compound	space group	case	method	remark	result
HfO2:Pr (18.8 cat%) in the monoclinic P21/c phase with compensating V_O on 4.69% of sites	-	unstressed, disorder represented by a single Hf26Pr6O61 quasirandom cell	r²SCAN+rVV10	-	theoretical density 9.322 g/cc; effective frequency of the polar phonons 309 1/cm
Rh	Fm-3m	platinum atoms randomly occupying rhodium lattice sites, concentration of 25.0 per 100 host sites	DFT (PBEsol)	-	calculated density 15.1 g/cc; volume dilatation referred to a perfect lattice of as many sites (uncertain by no less than 0.5 percentage points) 3.0 %
Al1 Ni3	Pm-3m	aluminum atoms randomly occupying nickel lattice sites, 2.9 per 100 lattice sites, i.e. 4% of the Ni sublattice, ferromagnetic initialization	DFT (PBEsol)	-	calculated density 7.54 g/cc; volume dilatation referred to a perfect lattice of as many sites (uncertain by no less than 0.5 percentage points) 1.1 %
solid Hf2(C7H17N2O)2(OiPr)6 (C7H17N2O has SMILES CN(C)CC([O-])CN(C)C)	-	C2/c molecular crystal, 4 f.u. per primitive unit cell, hypothetical packing using the Zr analogue as template, disorder reduced to one ordered configuration	rev-vdW-DF2	-	crystal density 1.598 g/cc; lattice parameter (unique axis) 12.280 Å
solid Os(cod)(acac)2	-	hypothetical P21/c molecular crystal with 4 formula units in the primitive cell, packing taken from the Ru analog	rev-vdW-DF2	-	crystal density 1.898 g/cc; lattice parameter (unique axis) 15.966 Å
Mo3Al	Pm-3n	randomly placed interstitial O atoms, 3.1 per 100 lattice sites	DFT (PBEsol)	-	calculated density 8.71 g/cc; volume dilatation referred to a perfect lattice of as many sites (uncertain by no less than 0.5 percentage points) 2.2 %
solid Ba(thd)2(thf)4	-	molecular crystal in the C2/c structure, primitive cell of 2 formula units	rev-vdW-DF2	-	crystal density 1.282 g/cc; lattice parameter (unique axis) 9.512 Å
Al1 Pt1	P2_13	antisite mixing between the sublattices, degree of long-range order η = 0.00, 1 for perfect order, 0 for a random alloy	DFT (PBEsol)	the lattice partly rebuilt itself on relaxing; a cell changed shape, which a film might not allow; not fully relaxed	calculated density 11.9 g/cc; volume dilatation referred to a perfect lattice of as many sites (uncertain by no less than 0.5 percentage points) 7.3 %
Co2 Si1	Pnma	randomly distributed Co vacancies, 12.0 per 100 lattice sites, i.e. 18% of the Co sublattice, ferromagnetic initialization	DFT (PBEsol)	a cell changed shape, which a film might not allow	calculated density 7.12 g/cc; volume dilatation referred to a perfect lattice of as many sites (uncertain by no less than 0.5 percentage points) -5.1 %
Co1 Si2	Fm-3m	tin atoms randomly occupying silicon lattice sites, 2.9 defects per 100 lattice sites, i.e. 4% of the Si sublattice	DFT (PBEsol)	-	calculated density 5.33 g/cc; volume dilatation referred to a perfect lattice of as many sites (uncertain by no less than 0.5 percentage points) 2.2 %
N1 Zr1	Fm-3m	fluorine atoms randomly occupying nitrogen lattice sites, 12.0 defects per 100 lattice sites, i.e. 24% of the N sublattice	DFT (PBEsol)	many defects may have changed form on relaxing	calculated density 7.07 g/cc; volume dilatation referred to a perfect lattice of as many sites (uncertain by no less than 0.5 percentage points) 5.8 %
Al1 Ti3	P6_3/mmc	randomly distributed Al vacancies, 6.2 defects per 100 lattice sites, i.e. 25% of the Al sublattice	DFT (PBEsol)	the lattice partly rebuilt itself on relaxing; a cell changed shape, which a film might not allow; not fully relaxed	calculated density 4.36 g/cc; volume dilatation referred to a perfect lattice of as many sites (uncertain by no less than 0.5 percentage points) -3.5 %